[ωB97X-D3(BJ)] gaseous AsI3, name: arsenic triiodide: As–I distance (center to ligand) = 2.512 Å, ∠I–As–I = 100 deg
[PBE0-D3(BJ)] gaseous AsI: d(As-I), centre to ligand = 2.486 Å, IAO atomic charge at the As center = 0.04 e, QTAIM atomic charge q(As) at the central atom = 0.21 e